Calculated properties

| crystal | system | theory | Pd 3d5/2 core-level binding energy relative to EF (calibrated against one experimental peak) [eV] | ΔEB(Pd 3d5/2) relative to the substrate line [eV] |
|---|---|---|---|---|
| adsorbate-free Pd (111) facet | surface Pd atom (bonded to 9 Pd, and to O of the adsorbate; 0.1 Å above the adsorbate-free surface's top heavy atom) beside intact adsorbed MeOH, coverage = 0.95/nm2 | RPBE ΔSCF on r2SCAN+rVV10 geometries | 334.94 | -0.14 |